DFT results

The Cl_{S} defect in ordered ZnS₀.₂₅Se₀.₇₅ (P4̄3m, No. 215) (1/4 substitution) was studied in r2SCAN, where its substitutional energy equals 1.74 eV.

The C_{N} defect (site 1 of 5) in InAl₅N₅As (P3m1, No. 156) (1/15 substitution) was studied in vdW-DF3-opt1 (remark: doubtful: it includes the strain energy of another functional's geometry), where its substitutional energy equals 2.11 eV.

Al substituting for Ge in La2GeMoO8 (I-4) (1 in 5) was studied in HSE06 (remark: doubtful: it includes the strain energy of another functional's geometry), where its substitutional energy equals -0.07 eV.

Within r2SCAN, the Br_{B} defect in AlB2-type HfB₂ (P6/mmm, No. 191) (1/16 substitution) is found to have a substitutional energy of 9.95 eV.